{"formula": "Ru(0001) with adsorbed SiH2 and no other surface species or termination layer", "case": "associative (non-dissociative) adsorption at 0.99 nm⁻²", "xc": "rev-vdW-DF2", "remark": "the same calculation in r2SCAN+rVV10 missed its lab check; partly dissociated, with a bond stretched by over 18%; at best metastable, as a reacted form is lower in r2SCAN+rVV10", "ΔE_ads (negative means binding) [eV]": -4.56}
{"formula": "EtNH2 adsorbed on amorphous SiO2 with 4.1 OH per nm²", "case": "associative (non-dissociative) adsorption at 0.69 nm⁻²", "xc": "rev-vdW-DF2//r²SCAN+rVV10", "remark": "the same calculation in r2SCAN+rVV10 missed its lab check; one small patch, and a learned potential made the glass; the surface is metastable, as it has a lower form", "ΔE_ads (negative means binding) [eV]": -1.12}
{"formula": "AlMe2Cl adsorbed on Si(100)-(2×1), with one OH and one H on each dimer, and every OH on the same side of the row", "case": "coverage 0.85 per nm², intact", "xc": "HSE06-D3//r²SCAN+rVV10", "remark": "not checked against measurements; counts from the monomer, though the vapour can be largely dimers", "ΔE_ads (negative means binding) [eV]": -1.65}
{"formula": "Al(Me-AMD)(C2H5)2 adsorbed on Al/Ir-terminated IrAl(110)", "case": "Me-amd: N,N'-dimethylacetamidinate", "xc": "optB88-vdW//rev-vdW-DF2", "remark": "the same calculation in rev-vdW-DF2 missed its lab check", "binding energy to the surface (negative if bound) [eV]": -2.16, "reaction energy to form it from solid aluminum and gaseous CH4, NH3 and H2 [eV]": 3.66}
{"formula": "N2 on Si0.5Ge0.5(100)-(2×1):H, one H on every dimer atom", "case": "associative (non-dissociative) adsorption at 0.82 nm⁻²", "xc": "RPBE-D3//r²SCAN+rVV10", "remark": "not checked against measurements; one random arrangement of the alloy", "ΔE_ads (negative means binding) [eV]": -0.11}
{"formula": "Mo(NMe2)4 adsorbed on bare TiN(100)", "case": "associative (non-dissociative) adsorption at 0.86 nm⁻²", "xc": "rev-vdW-DF2", "remark": "the same calculation in r2SCAN+rVV10 missed its lab check", "ΔE_ads (negative means binding) [eV]": -2.58}
{"formula": "HNMe2 adsorbed on bare Cu2O(111)", "case": "associative (non-dissociative) adsorption at 0.81 nm⁻²", "xc": "HSE06-D3//r²SCAN+rVV10", "ΔE_ads (negative means binding) [eV]": -1.94}
{"formula": "N2 adsorbed at the fluorinated (-111) face of monoclinic ZrO2, 18.0 F per square nanometre", "case": "associative (non-dissociative) adsorption at 0.75 nm⁻²", "xc": "HSE06-D3//r²SCAN+rVV10", "remark": "not checked against measurements; the surface is metastable, as it has a lower form", "ΔE_ads (negative means binding) [eV]": -0.22}